HSE06-D3(BJ)//r2SCAN+rVV10 with a CCSD(T) cluster correction predicts that the reaction SiH4(g) + Cl* → SiH3* + HCl(g) (exchange with a surface group; the two bonds swap partners) at a surface Ge atom on chlorine-passivated germanium (111) surface (1.25 nm² slab cell) (remark: not checked against measurements) has an activation barrier relative to the adsorbed state of 2.65 eV, an ETS − E(separated reactants) of 2.48 eV, an energy barrier of the reverse surface reaction, from adsorbed products of 2.61 eV and an Ea,overall incl. desorption (largest energy increase from any state to a later one) of 2.65 eV.